| Crystal | Symmetry | Case | Functional | Remark | Result |
|---|---|---|---|---|---|
| c-In₂O₃ | - | rhenium substitutional on indium, In site with 6 O ligands, mean bond length 2.19 Å, net spin moment 1 μB when the charge is +3 and 2 μB when it is +2 | hybrid DFT (HSE06) | the host also self-traps holes; such values missed their lab check | emission width at 0 K (hole capture at charge +2) 0.47 eV |
| amorphous mixed oxide of indium, gallium and zinc in the atomic proportions 2:1:3 | - | H atom (neighbours Zn at 1.67 Å (which has 3 O), In at 1.91 Å (4 O); nearest O at 2.94 and 2.95 Å) at an O vacancy holding one H (charge +1; as H on metal; the missing O was bonded to 1 In and 2 Zn; nearest metals Zn at 1.8 Å, In at 2.0 Å, Zn at 2.6 Å, Zn at 3.4 Å and Zn at 3.4 Å) | DFT (r2SCAN) | such values missed their lab check, which had only other elements; a learned potential made the glass | quadrupole coupling C_Q of ²H 0.053 MHz; field-gradient asymmetry η 0.52 |
| perovskite CaTiO₃ with 1 Ca replaced by Pb in a supercell of 8 formula units | - | at zero stress, Pm phase, pseudocubic a ≤ b ≤ c, monodomain, 0 K, strain held fixed | r2SCAN+rVV10 with PBEsol's Born charges and ε∞ | this method missed its lab check; the perovskite cell's tilts and polarity may come from its cation order; the cell is polar, so this may be a frozen ferroelectric's response; r2SCAN+rVV10 overestimates undoped CaTiO3's permittivity | mean static permittivity 266; static permittivity along a 355; static permittivity along b 286; static permittivity along c 158 |
| NH₂-terminated α-cristobalite SiO₂(101) at 4.9 NH₂ nm⁻² | - | etch step (*O)SiF3 + HCl(g) → *OH + SiClF3(g) (HCl breaking the last Si-O back bond; once the site has reacted with 2 HF), A_cell = 1.63 nm² | HSE06-D3(BJ)//r2SCAN+rVV10 | the surface is metastable, as it has a lower form | theoretical gap of the thin slab with its surface states (before the step) 6.13 eV; highest occupied level of the slab (before the step, relative to vacuum) -6.96 eV; lowest unoccupied level of the slab (before the step, relative to vacuum) -0.83 eV; theoretical gap of the thin slab with its surface states (at the transition state) 6.18 eV; theoretical gap of the thin slab with its surface states (after the step, with any gaseous product gone) 6.06 eV; highest occupied level of the slab (after the step, with any gaseous product gone, relative to vacuum) -6.80 eV |
| unsupported 6-cation-layer Hf₀.₅Zr₀.₅O₂ (-111) slab cleaved from the monoclinic P21/c phase | - | hafnium and zirconium occupying alternate planes, 2 H₂O added to each face of the 44 Å² cell | r2SCAN+rVV10 | this method missed its lab check | surface energy (mean of both faces, relative to the crystal and free H2O at 0 K) 0.34 J/m2; energy change from the bare film (per H2O taken up, negative if favorable) -1.499 eV |
| interfacial Se in the Cu(111)/N-TiN(111) coincidence interface (N-terminated TiN) | - | areal solute density 1/0.66 nm⁻², commensurate 4:3 surface cells, θ = 30°, ε(TiN) = -2.4%, -2.4% | DFT (r2SCAN) | this method missed its lab check; an idealized interface, with no sites tried inside the TiN | Rice-Wang change in the work of separation per solute atom (negative if embrittling) (solute on the TiN fracture surface) -0.53 eV; change in the work of separation per area (solute on the TiN fracture surface) -0.13 J/m² |
| amorphous GaZnO_x (Ga/Zn = 1/2) | - | Zn atom (bonded to 4 O at 1.85 to 2.08 Å), non-defective cell, melt-quench realization 3 | LAK on r2SCAN geometries | such values missed their lab check; a learned potential made the glass; the sign means little, as η is near 1 | quadrupole coupling C_Q of ⁶⁷Zn 26.8 MHz |
| GaN | P6₃mc, #186 | Ga primary knock-on atom (PKA), WZ, PKA coordinated by 4 N, 192 atoms, 0 K, [0.91 -0.22 -0.69 -1] recoil, 48° to a PKA→bonded neighbor vector, impact parameter b = 0.9 Å for N 4.5 Å downrange, single run, E_PKA = 29.7 eV | r2SCAN molecular dynamics | - | potential energy over the perfect crystal's (at 6.21 fs) 2.45 eV; potential energy over the perfect crystal's (at 8.72 fs) 3.95 eV; potential energy over the perfect crystal's (at 11.3 fs) 5.14 eV; potential energy over the perfect crystal's (at 18.16 fs) 8.53 eV; potential energy over the perfect crystal's (at 25.73 fs) 11.91 eV; potential energy over the perfect crystal's (at 38.07 fs) 13.86 eV |
| baddeleyite (ZrO₂) | - | defect pair of a nitrogen substitutional on oxygen and a silicon substitutional on zirconium, net charge 0, electron spin 1/2, host O site with 4 bonds to Zr averaging 2.21 Å, symmetry close to C1 | PBEsol on HSE06 geometries | this charge is never the stable one | net spin on all the N atoms 0.69 electrons; net spin on all the O atoms 0.29 electrons; net spin on all the Si atoms 0.00 electrons; net spin on all the Zr atoms 0.02 electrons |
| cubic BAs | F-43m | As on B's site next to a vacancy of B, charge -1, atom: As with 4 As at 2.37 to 2.40 Å, part of the defect | r2SCAN ΔSCF | such values missed their lab check; one k-point can split like atoms by about 0.3 eV | initial-state part of the As 3d shift (relative to the perfect crystal) 0.47 eV |
| amorphous In-Ga oxide (In:Ga = 1:2) | - | O atom (bonded to 1 In and 2 Ga at 1.86 to 2.13 Å), defect-free, quenched sample 8 | LAK on r2SCAN geometries | such values missed their lab check; a learned potential made the glass | quadrupole coupling C_Q of ¹⁷O 5.00 MHz |
| amorphous mixed oxide of indium, gallium and zinc in the atomic proportions 1:4:1 | - | O atom (bonded to 1 In and 2 Ga; 2.89 Å from the defect) at an O vacancy holding two H (charge +2; as one H on metal and a hydroxyl; the missing O was bonded to 1 In, 1 Ga and 1 Zn; nearest metals Ga at 2.0 Å, In at 2.2 Å, Zn at 2.2 Å, Ga at 3.2 Å and Ga at 3.8 Å) | LAK on r2SCAN geometries | such values missed their lab check; a learned potential made the glass | quadrupole coupling C_Q of ¹⁷O 3.76 MHz |